r2SCAN+rVV10 predicts that triclinic RuP₄O₁₁ (space group P-1) has a density of 3.35 g/cm³, an energy above competing phases of 75 meV/atom and a cohesive energy of 5.23 eV/atom.